{"formula": "Y2CuZnAs2O2", "sg": "P-4m2", "case": "at 600 K", "xc": "r²SCAN", "frequency at which the normalised accumulated lattice thermal conductivity for 100 nm crystallites reaches 50% [1/cm]": 120, "frequency at which the normalised accumulated lattice thermal conductivity for 100 nm crystallites reaches 90% [1/cm]": 477}
{"formula": "NaAlP2S6", "sg": "Fdd2", "case": "at 300 K", "xc": "r²SCAN", "frequency at which the normalised accumulated lattice thermal conductivity for 100 nm crystallites reaches 50% [1/cm]": 48, "frequency at which the normalised accumulated lattice thermal conductivity for 100 nm crystallites reaches 90% [1/cm]": 112}
{"formula": "strontium manganese hafnium oxide Sr2MnHfO6", "sg": "C2/m", "case": "at 600 K", "xc": "r2SCAN+U", "frequency at which the normalised accumulated lattice thermal conductivity for 100 nm crystallites reaches 50% [1/cm]": 156, "frequency at which the normalised accumulated lattice thermal conductivity for 100 nm crystallites reaches 90% [1/cm]": 407}
{"formula": "Cs3Tb2Br9", "sg": "R-3c", "case": "at 300 K", "xc": "r2SCAN+rVV10", "frequency at which the normalised accumulated lattice thermal conductivity for 100 nm crystallites reaches 50% [1/cm]": 24, "frequency at which the normalised accumulated lattice thermal conductivity for 100 nm crystallites reaches 90% [1/cm]": 149}
{"formula": "SnGeMoO6", "sg": "P42nm", "case": "at 300 K", "xc": "r²SCAN", "frequency at which the normalised accumulated lattice thermal conductivity for 100 nm crystallites reaches 50% [1/cm]": 112, "frequency at which the normalised accumulated lattice thermal conductivity for 100 nm crystallites reaches 90% [1/cm]": 260}
{"formula": "FeScTeO6", "sg": "P42nm", "case": "at 300 K", "xc": "r2SCAN+U", "frequency at which the normalised accumulated lattice thermal conductivity for 100 nm crystallites reaches 50% [1/cm]": 109, "frequency at which the normalised accumulated lattice thermal conductivity for 100 nm crystallites reaches 90% [1/cm]": 253}
{"formula": "Cu2MgSiTe4", "sg": "I-42m", "case": "at 300 K", "xc": "r2SCAN+rVV10", "frequency at which the normalised accumulated lattice thermal conductivity for 100 nm crystallites reaches 50% [1/cm]": 44, "frequency at which the normalised accumulated lattice thermal conductivity for 100 nm crystallites reaches 90% [1/cm]": 97}
{"formula": "lanthanum scandium aluminum sulfide La2ScAlS6", "sg": "P21/c", "case": "at 600 K", "xc": "r²SCAN", "frequency at which the normalised accumulated lattice thermal conductivity for 100 nm crystallites reaches 50% [1/cm]": 54, "frequency at which the normalised accumulated lattice thermal conductivity for 100 nm crystallites reaches 90% [1/cm]": 270}
{"formula": "MgTiIr2 intermetallic", "sg": "Fm-3m", "case": "at 300 K", "xc": "r²SCAN", "frequency at which the normalised accumulated lattice thermal conductivity for 100 nm crystallites reaches 50% [1/cm]": 96, "frequency at which the normalised accumulated lattice thermal conductivity for 100 nm crystallites reaches 90% [1/cm]": 145}
{"formula": "TaFeRuGa", "sg": "F-43m", "case": "at 600 K", "xc": "r²SCAN", "frequency at which the normalised accumulated lattice thermal conductivity for 100 nm crystallites reaches 50% [1/cm]": 114, "frequency at which the normalised accumulated lattice thermal conductivity for 100 nm crystallites reaches 90% [1/cm]": 220}
{"formula": "SnGeO4", "sg": "Cmmm", "case": "at 300 K", "xc": "r²SCAN", "frequency at which the normalised accumulated lattice thermal conductivity for 100 nm crystallites reaches 50% [1/cm]": 147, "frequency at which the normalised accumulated lattice thermal conductivity for 100 nm crystallites reaches 90% [1/cm]": 306}
{"formula": "MgSiTeO6", "sg": "P-31c", "case": "at 600 K", "xc": "r²SCAN", "frequency at which the normalised accumulated lattice thermal conductivity for 100 nm crystallites reaches 50% [1/cm]": 120, "frequency at which the normalised accumulated lattice thermal conductivity for 100 nm crystallites reaches 90% [1/cm]": 313}